At the PBE level, As$_3$Ga$_5$Sb$_2$ (1 0 0) [C2] (d$_{slab}$ = 18.8 Å) shows an electron affinity of 3.7 eV.
According to PW91, a thin film exposing the (010) face of F$_2$N$_2$SiZr (thickness: approx. 7 Å, indexing: ordered cell, substitution: Cl for outermost F) has an electron affinity of 3.2 eV.
According to vdW-DF-cx, Al$_4$GeO$_8$ (0 0 1) [C2/m] (d$_{slab}$ = 22.7 Å) has an electron affinity of 4.7 eV.
According to PBEsol, the (100) surface of Mg2SnSiN4 [I-4] (4.7 Å film) has an electron affinity of 3.6 eV.